compound & space group & theory & remark & E$_{form}$ [eV/atom] & measured \\
\hline
Au$_3$Zn & P6$_3$/mmc, #194 & DFT-r2SCAN & - & -0.12 & - \\
CaMn2Bi2 & P-3m1 & DFT (LDA) & not the ground state; doubtful: it includes the strain energy of another functional's geometry & 0.36 & - \\
ErWO4 & Cmmm & DFT-PBEsol & - & -2.62 & - \\
BaSn$_2$Te$_3$ & P$\bar{3}$m1, #164 & DFT-r2SCAN & - & -0.82 & - \\
LiAg$_3$I$_4$ & I$\bar{4}$2m, #121 & PET-MAD-S 1.6 (machine-learned potential) & - & -0.69 & - \\
KBeAs & P$\bar{6}$m2, #187 & MS2 & - & -0.47 & - \\
CaSbNO$_2$ & Ima2, #46 & DFT (LDA) & doubtful: it includes the strain energy of another functional's geometry & -1.67 & - \\
BaHN & I4mm, #107 & OFR2 & - & -0.73 & BaHN (Fm-3m): formation enthalpy -225 kJ/mol (298 K) \\